With PET-MAD-S 1.6 (machine-learned potential), we obtain for the (1 0 0) Nb6PtGa surface [No. 139] (9.5 Å film) a surface energy σ of 2.2 J/m². With PBEsol, we obtain for the (0 1 0) BaCu2P4 surface [No. 70] (5.0 Å film) an ionization energy of 3.4 eV. With r2SCAN+SOC, we obtain for an Al-for-Ge substitution (6-fold site) in V10Ge7 [No. 162] (14.3% Al) a N(E) within ~0.4 eV of E_F of 0.699 states/eV per atom. Calculations on WMo2S5Te [Cm] with rVV10 yield a hole conductivity effective mass (directional harmonic mean) of 0.879 m₀, a Hill shear modulus of 31.32 GPa, an E_VRH of 78.24 GPa and a ν_VRH of 0.249. Calculations on FeNi4Al [No. 12] with MACE-MPA-0 (machine-learned potential) yield a wavenumber of the lowest-lying optical phonon at the Brillouin zone centre (negative if imaginary) of 103.7 cm⁻¹. With BLYP, we obtain for a (100) slab of TaNb2W2Mo (about 10 Å thick (on the ordered crystal's own axes), with Ti for the outermost Mo) a work function φ of 2.8 eV. Calculations on a neutral Ag vacancy defect (site 3 of 3) in Ag5Al [No. 123] (24-atom cell) with mBEEF yield a N(E) within ~0.4 eV of E_F of 0.288 states/eV per atom. Calculations on the (1 1 1) Cs2ThI6 surface [No. 225] (20.6 Å film) with PET-MAD-S 1.6 (machine-learned potential) yield a surface energy σ of 0.1 J/m².